- PbSnSSe (Cm, no. 8), neutral S_Pb (site 1 of 2), pure-element reservoirs, 36-atom supercell: DFT-r2SCAN defect formation energy 1.95 eV